compound; space group; functional; result
chromium niobium oxide (CrNbO4); #12; r2SCAN+U; "electron effective mass mn* (density of states) 2.3 m0; effective DOS Nc (T = 300 K) 8.6e+19 cm⁻³; gap to the next-higher conduction band in the same spin channel 0.03 eV; effective mass of holes 1.6 m0; hole DOS effective mass 2.3 m0; effective valence band density of states (300 K) 8.9e+19 cm⁻³"
tin molybdenum fluoride (SnMoF6); #12; r2SCAN+U; "electron effective mass mn* (density of states) 12 m0; effective DOS Nc (T = 300 K) 1e+21 cm⁻³; gap to the next-higher conduction band in the same spin channel 2.12 eV; spin splitting between the conduction band edges 1.05 eV; effective mass of holes 2.9 m0; hole DOS effective mass 2.1 m0"
CaAgScTe3; P21/m; r2SCAN+rVV10; "electron effective mass mn* (density of states) 0.59 m0; effective DOS Nc (T = 300 K) 1.1e+19 cm⁻³; splitting between the lowest and second-lowest conduction bands 0.20 eV; effective mass of holes 0.37 m0; hole DOS effective mass 0.57 m0; effective valence band density of states (300 K) 1.1e+19 cm⁻³"
barium magnesium sulfide (BaMgS2); #129; r2SCAN+rVV10; "electron effective mass mn* (density of states) 0.47 m0; effective DOS Nc (T = 300 K) 8.1e+18 cm⁻³; splitting between the lowest and second-lowest conduction bands 0.24 eV; effective mass of holes 0.63 m0; hole DOS effective mass 3.7 m0; effective valence band density of states (300 K) 1.8e+20 cm⁻³"
Rb2VBrCl6; #5; r2SCAN+rVV10; "electron effective mass mn* (density of states) 7.6 m0; effective DOS Nc (T = 300 K) 5.3e+20 cm⁻³; gap to the next-higher conduction band in the same spin channel 0.17 eV; effective mass of holes 46 m0; hole DOS effective mass 14 m0; effective valence band density of states (300 K) 1.3e+21 cm⁻³"
MnFe2(PO4)2·2H2O; P-1; r2SCAN+U; "electron effective mass mn* (density of states) 10 m0; effective DOS Nc (T = 300 K) 8.5e+20 cm⁻³; gap to the next-higher conduction band in the same spin channel 0.00 eV; hole DOS effective mass 20 m0; effective valence band density of states (300 K) 2.2e+21 cm⁻³; VB1–VB2 splitting in the spin channel of the VBM 0.00 eV"
CsBi(SeO4)2; #148; DFT-r2SCAN; "electron effective mass mn* (density of states) 0.71 m0; effective DOS Nc (T = 300 K) 1.5e+19 cm⁻³; splitting between the lowest and second-lowest conduction bands 1.22 eV; effective mass of holes 8.1 m0; hole DOS effective mass 14 m0; effective valence band density of states (300 K) 1.4e+21 cm⁻³"
C18H14F2N2Si; #2; r2SCAN+rVV10; "electron effective mass mn* (density of states) 7.1 m0; effective DOS Nc (T = 300 K) 4.7e+20 cm⁻³; splitting between the lowest and second-lowest conduction bands 0.10 eV; effective mass of holes 16 m0; hole DOS effective mass 9.1 m0; effective valence band density of states (300 K) 6.8e+20 cm⁻³"
Na5Fe2(CO3)2(PO4)2; #6; r2SCAN+U; "electron effective mass mn* (density of states) 25 m0; effective DOS Nc (T = 300 K) 3.1e+21 cm⁻³; gap to the next-higher conduction band in the same spin channel 0.05 eV; effective mass of holes 16 m0; hole DOS effective mass 11 m0; effective valence band density of states (300 K) 8.5e+20 cm⁻³"
lead vanadium oxide (PbV6O11); #9; r2SCAN+U; "electron effective mass mn* (density of states) 6.8 m0; effective DOS Nc (T = 300 K) 4.4e+20 cm⁻³; gap to the next-higher conduction band in the same spin channel 0.00 eV; spin splitting between the conduction band edges 0.73 eV; effective mass of holes 9.1 m0; hole DOS effective mass 8.8 m0"
CdCl2-type NiCl2; -; r2SCAN+U+rVV10; "electron effective mass mn* (density of states) 18 m0; effective DOS Nc (T = 300 K) 2e+21 cm⁻³; gap to the next-higher conduction band in the same spin channel 0.11 eV; effective mass of holes 2.5 m0; hole DOS effective mass 5.4 m0; effective valence band density of states (300 K) 3.2e+20 cm⁻³"
zirconium tin chloride (ZrSnCl6); #163; r2SCAN+rVV10; "electron effective mass mn* (density of states) 25 m0; effective DOS Nc (T = 300 K) 3.2e+21 cm⁻³; splitting between the lowest and second-lowest conduction bands 0.00 eV; effective mass of holes 3.6 m0; hole DOS effective mass 7.2 m0; effective valence band density of states (300 K) 4.9e+20 cm⁻³"
Ni(NH3)2Cl2; #12; r2SCAN+U+rVV10; "electron effective mass mn* (density of states) 11 m0; effective DOS Nc (T = 300 K) 8.8e+20 cm⁻³; gap to the next-higher conduction band in the same spin channel 0.47 eV; effective mass of holes 5.2 m0; hole DOS effective mass 10 m0; effective valence band density of states (300 K) 8e+20 cm⁻³"
C16H15; P-1; r2SCAN+rVV10; "electron effective mass mn* (density of states) 3.5 m0; effective DOS Nc (T = 300 K) 1.7e+20 cm⁻³; splitting between the lowest and second-lowest conduction bands 1.66 eV; effective mass of holes 2.8 m0; hole DOS effective mass 3.6 m0; effective valence band density of states (300 K) 1.7e+20 cm⁻³"
tetragonal Bi4Ti3O12; -; DFT-r2SCAN; "electron effective mass mn* (density of states) 2.3 m0; effective DOS Nc (T = 300 K) 9e+19 cm⁻³; splitting between the lowest and second-lowest conduction bands 0.00 eV; effective mass of holes 1.5 m0; hole DOS effective mass 1.9 m0; effective valence band density of states (300 K) 6.7e+19 cm⁻³"
rubidium lanthanum niobium oxide (RbLaNb2O7); #74; DFT-r2SCAN; "electron effective mass mn* (density of states) 2.0 m0; effective DOS Nc (T = 300 K) 7.3e+19 cm⁻³; splitting between the lowest and second-lowest conduction bands 0.00 eV; effective mass of holes 5.7 m0; hole DOS effective mass 9.3 m0; effective valence band density of states (300 K) 7.2e+20 cm⁻³"